Computed values

r2SCAN meta-GGA gives rhombohedral protactinium americium oxide Pa4AmO10 (R-3m, no. 166) an absolute local spin moment on Am including SOC of 5.43 μ_B and a net spin magnetic moment including spin–orbit interaction of 5.28 μB per formula unit. r2SCAN meta-GGA predicts that orthorhombic Co-Ir compound Co3Ir (Cmmm, no. 65) has an absolute local spin moment on Co including SOC of 2.05 μ_B, an absolute local spin moment on Ir including SOC of 0.70 μ_B and a net spin magnetic moment including spin–orbit interaction of 6.56 μB per formula unit. r2SCAN meta-GGA gives tetragonal strontium palladium bismuth arsenide Sr2Pd4BiAs3 (P-4m2, no. 115) a formation energy of -0.75 eV atom⁻¹. r2SCAN meta-GGA predicts that CdTcO4Br (C2/m) has a formation energy of -1.39 eV atom⁻¹. r2SCAN+rVV10 predicts that orthorhombic yttrium aluminum carbide Y3AlC3 (Pmma, no. 51) has a 4d orbital population per Y atom (occupied states) of 1.9, a centroid of the occupied Y 4d PDOS (EF = 0) of -2.80 eV, a 3p orbital population per Al atom (occupied states) of 2.1, a centroid of the occupied Al 3p PDOS (EF = 0) of -2.33 eV, a 2p orbital population per C atom (occupied states) of 3.2 and a centroid of the occupied C 2p PDOS (EF = 0) of -3.84 eV. r2SCAN meta-GGA predicts that rhombohedral Sc-Cu-Al compound Sc2CuAl3 (R-3m, no. 166) has a 3d orbital population per Sc atom (occupied states) of 1.9, a centroid of the occupied Sc 3d PDOS (EF = 0) of -1.53 eV, a 3d orbital population per Cu atom (occupied states) of 9.7, a centroid of the occupied Cu 3d PDOS (EF = 0) of -3.58 eV, a 3p orbital population per Al atom (occupied states) of 2.6 and a centroid of the occupied Al 3p PDOS (EF = 0) of -3.20 eV. r2SCAN meta-GGA gives cubic Co-Pt-Zn-Al compound CoPtZnAl (F-43m, no. 216) an absolute local spin moment on Co including SOC of 1.45 μ_B. r2SCAN meta-GGA gives hexagonal Nb4GeC2As (P-6m2, no. 187) a CIELAB lightness L* of 77, a CIELAB a* of -1, a CIE b* of 2 and a chroma (C*ab) of 2.